First-principles data

[r2SCAN+rVV10] TiO(SO4) in Cc: static εr = 11.8
[DFT (r2SCAN)] K2TlCl3 in Cmmm: high-frequency relative permittivity = 3.33
[r2SCAN+rVV10] CsPt4Si4 in I4/m: volume per atom = 18.6 Å³ per atom
[r2SCAN+rVV10] Zr2Rh in I4/mcm: net magnetic moment μ = 0.00 Bohr magnetons per atom
[r2SCAN+rVV10] CaICl in Pnma: ΔHf = -2.28 eV atom⁻¹
[DFT (PBEsol)] YOs3B2 in P6/mmm: volume per atom = 13.1 Å³ per atom
[DFT (r2SCAN)] CaSnN2 in Pna21: conduction-band effective mass = 0.30 mₑ
[DFT (PBEsol)] LiPd2H2 in P-3m1: Allen–Dynes logarithmic average frequency = 32.0 meV, twice the first moment of the Eliashberg function α²F(ω) = 1439 meV²
[hybrid DFT (HSE06)] NaBaP in P63/mmc: theoretical energy gap = 1.28 eV
[hybrid DFT (HSE06)] Rb2TeI2Cl4 in C2/m: theoretical energy gap = 2.45 eV
[DFT (PBE)] Ba4CdSn6 in P-6m2: ΔHf = -0.57 eV atom⁻¹
[r2SCAN with spin-orbit coupling] TlAgHgI4 in I-4: r²SCAN single-axis weight of the spin polarisation at the bottom of the conduction band = 50 %, spin splitting at the bottom of the conduction band with the r2SCAN meta-GGA = 8 meV, proportion of spin along one axis at the top of the valence band (r2SCAN meta-GGA) = 50 %, VBM spin splitting (r2SCAN) = 46 meV, linear-in-k spin-splitting parameter of the conduction band edge from r²SCAN = 0.18 eV Å
[r2SCAN+rVV10] ordered RbIn0.5Al0.5F3 in Fm-3m: ΔHf = -3.17 eV atom⁻¹
[r2SCAN+D4] ZnCN2 in C2/c: net magnetic moment μ = 0.00 Bohr magnetons per atom
[AMSET (r2SCAN's bands fitted to HSE06's, with spin-orbit coupling)] ZnAl2Se4 (zinc aluminum selenide) in I-4, temperature: 300, bands: hse06, carriers: holes, doping: 19: polar optical phonon scattering rate of holes in the pure crystal at 300 K = 64.0 per ps, AMSET thermopower at 300 K for 10¹⁹ cm⁻³ hole doping = 372 μV K⁻¹
[r2SCAN, from the optical spectrum] IrOBr2 in Immm: intraband plasma frequency = 4.15 eV
[DFT (r2SCAN)] Mg2GeSe4 in Pnma: volume per atom = 24.0 Å³ per atom
[r2SCAN+rVV10] BaSeS in Cc: net magnetic moment μ = 0.00 Bohr magnetons per atom
[DFT (r2SCAN)] Mg3CdTa2O9 in P3c1: ρ = 6.74 g/cm³, E_compound − E_competing phases = 9 meV per atom, atomisation energy per atom = 6.04 eV atom⁻¹
[r2SCAN, of the electrons alone, at long wavelengths] Cs2InF5 in P4/mmm: index of refraction = 1.427, Δn = 0.030
[the static χ⁽²⁾, static, by perturbation theory] Y2(CO3)2(SO4) in C2/c: largest static nonlinear optical coefficient d for parallel polarisations = 0.00 pm/V, static Kurtz–Perry effective NLO coefficient dKP = 0.00 pm/V
[DFT (r2SCAN)] CsNbS2 in R3m: theoretical minimum direct energy gap = 1.16 eV
[r2SCAN+rVV10, harmonic] Sb2TeI2O15 in R3c, element: Sb: lowest Γ-point optical phonon frequency (r2SCAN, negative if imaginary) = 77 cm-1, highest optical phonon frequency at the Gamma point calculated with r2SCAN without LO/TO splitting = 893 cm-1, softest cell-doubling zone-boundary phonon in r2SCAN (imaginary frequencies given as negative) = 39 cm-1, frequency of the leading phonon instability in r²SCAN (negative, 0 if no mode is unstable) = 0 cm-1, highest r2SCAN phonon frequency = 893 cm-1, centre of gravity of the r²SCAN vibrational density of states = 418 cm-1
[DFT (r2SCAN)] LaY in P63/mmc: volume per atom = 34.7 Å³ per atom